monoclinic CsAlTeS (Cc) by HSE06 with spin-orbit coupling -> computed band gap 3.71 eV
orthorhombic sodium ferrate(VI) (Cmcm) by r2SCANh -> computed band gap 2.77 eV
cubic Rb2MnGeCl6 (Fm-3m) by HSE06 -> computed band gap 3.59 eV
Y2MgCu2 (P4/mbm) by PBE -> computed band gap 0.00 eV
Li4FeCr3O8 (P-4m2) by r2SCAN+U -> computed band gap 2.32 eV
hexagonal magnesium selenide (P6_3/mmc) by r2SCAN+rVV10 -> computed band gap 2.66 eV [lab value: MgSe (zinc blende, F-43m): band gap 4.05 eV (300 K)]
monoclinic Cs3InBr6 (P2_1/c) by HSE06 -> computed band gap 4.11 eV
SrCo2Ga9 (P6/mmm) by r2SCAN -> computed band gap 0.00 eV
monoclinic dilithium tungstate (P2/c) by HSE06 -> computed band gap 4.91 eV [lab value: Li2WO4 (R-3): optical gap 4.1 eV (direct allowed Tauc fit, UV-Vis Kubelka-Munk Tauc plot)]
rhombohedral Ca12SbCl27 (R-3) by r2SCAN+rVV10 -> computed band gap 3.25 eV
cubic CsSrCrUO6 (F-43m) by r2SCAN -> computed band gap 1.07 eV
trigonal RaNiIO6 (P312) by r2SCAN -> computed band gap 0.67 eV
tetragonal CsAg3O4 (P4/mmm), no spin by r2SCAN -> computed band gap 0.00 eV
tetragonal Li2Mn5Ga5 (P4/mmm) by r2SCAN -> computed band gap 0.00 eV
rhombohedral K3PrS3 (R3c) by HSE06 (remark: 4f levels left out) -> computed band gap 3.12 eV
orthorhombic CsCrCu3As2 (Pnma) by r2SCAN+rVV10 -> computed band gap 0.00 eV
ZnBeGa2Te5 (P1), no spin by r2SCAN -> computed band gap 1.59 eV
tetragonal CsRbMgPb (P4/nmm), no spin by r2SCAN -> computed band gap 0.00 eV
orthorhombic K2CaCdAs2 (Ibam) by HSEsol -> computed band gap 1.39 eV
hexagonal BaAuSb (P6_3/mmc) by HSE06 with spin-orbit coupling -> computed band gap 0.00 eV
monoclinic LaCu2O4 (C2/c) by PBE -> computed band gap 0.00 eV
BaCuTeF (P4/nmm) by r2SCANh -> computed band gap 1.89 eV [lab value: band gap 2.3 eV (P4/nmm, 298 K, bulk)]
trigonal K2BaS2 (P-3m1) by HSE06 -> computed band gap 3.52 eV
orthorhombic Cu2ZnCl4 (Pmn2_1) by r2SCAN -> computed band gap 1.75 eV